Calculated properties

[DFT (r2SCAN)] Na5CN2 [R-3m]: magnetic moment = 0.00 Bohr magnetons per atom
[DFT (r2SCAN)] KPd2S3 [R-3m]: magnetic moment = 0.00 Bohr magnetons per atom
[DFT (r2SCAN)] CaAl₂H₂ [P3̄m1]: magnetic moment = 0.00 Bohr magnetons per atom
[r2SCAN+rVV10] Ba(N₃)Cl [P2₁/m]: magnetic moment = 0.00 Bohr magnetons per atom
[r2SCAN+rVV10] NaAgAs₂Te₄ [R3̄m]: magnetic moment = 0.00 Bohr magnetons per atom
[vdW-DF-cx] Ge₆HBr₅ [P3m1]: magnetic moment = 0.00 Bohr magnetons per atom
[hybrid DFT (HSE06)] Ba₂B₃S₆Br [R32]: magnetic moment = 0.00 Bohr magnetons per atom
[DFT (r2SCAN)] Mg₂Ga₂Al [I4/mmm]: magnetic moment = 0.00 Bohr magnetons per atom
[DFT (r2SCAN)] LiTi₂In [I4/mmm] (remark: the magnetic order is undecided): magnetic moment = 0.00 Bohr magnetons per atom
[DFT-PBEsol] Na₅Sb₂H [Amm2]: magnetic moment = 0.00 Bohr magnetons per atom
[r2SCAN+rVV10] CsSnCl₃ [Cmcm]: magnetic moment = 0.00 Bohr magnetons per atom
[DFT-PBE] C15 ZrFe₂: magnetic moment = 1.02 Bohr magnetons per atom [expt.: saturation moment per atom = 1.04 μB (cubic Laves, polycrystal, 4.2 K, saturation magnetization)]
[DFT-PBEsol] AuGa₂Al₃ [Cmcm]: magnetic moment = 0.00 Bohr magnetons per atom
[r2SCAN+D4] PtHf₂Se₆ [P3̄m1]: magnetic moment = 0.00 Bohr magnetons per atom
[DFT (r2SCAN)] BaPtGe [P2₁3]: magnetic moment = 0.00 Bohr magnetons per atom
[r2SCAN+rVV10] Mg₂Ga₂Se₂S₃ [P3̄m1]: magnetic moment = 0.00 Bohr magnetons per atom